Calculations on rhombohedral MgSnH6 (space group R-3, No. 148) with GGA-PBEsol yield an elastic constant C13 of 14.26 GPa, an elastic constant C33 of 64.40 GPa, an elastic constant C44 of 32.16 GPa, a polycrystalline longitudinal sound velocity of 4.298 km s⁻¹, a S-wave velocity of the polycrystalline material of 2.838 km s⁻¹ and a Debye temperature Θ_D from the average sound velocity of 425.7 K.
Calculations on tetragonal CaCrIrGe2 (space group I-4m2, No. 119) with DFT-LDA yield an elastic constant C13 of 89.59 GPa, an elastic constant C33 of 195.4 GPa, an elastic constant C44 of 52.65 GPa, a maximum local spin moment of 2.113 Bohr magnetons, a MAE per atom (> 0 for easy axis) of 0.425 meV/atom and a K_u of 4.010 MJ/m³.
Calculations on hexagonal CaHOBr (space group P63mc, No. 186) with GGA-PBEsol yield an elastic constant C13 of 26.14 GPa, an elastic constant C33 of 62.35 GPa, an elastic constant C44 of 16.07 GPa, a Poisson's ratio (Hill) of 0.303, a polycrystalline longitudinal sound velocity of 4.558 km s⁻¹ and a S-wave velocity of the polycrystalline material of 2.424 km s⁻¹.
With vdW-DF2, we obtain for trigonal SrPb2Te3 (space group P-3m1, No. 164) an elastic constant C13 of 27.35 GPa, an elastic constant C33 of 54.13 GPa, an elastic constant C44 of 30.96 GPa, a Poisson's ratio (Hill) of 0.257, a polycrystalline longitudinal sound velocity of 3.204 km s⁻¹ and a S-wave velocity of the polycrystalline material of 1.833 km s⁻¹.